formula & system & method & remark & migration barrier of the Zn_Cu–V_Cu complex in the [$\bar{1}$01] direction [eV] & migration barrier of the Zn_Cu–V_Cu complex in the [1$\bar{2}$1] direction [eV] \\
\hline
Zn diffusion along the coincidence interface of Cu(111) with bcc Ta(110) & 14:10 interface supercell, azimuthal rotation 10.2°, misfit strain of 3.1% and -2.7% taken up by Ta & r2SCAN & this method missed its lab check; an idealized interface & 1.21 & 1.21 \\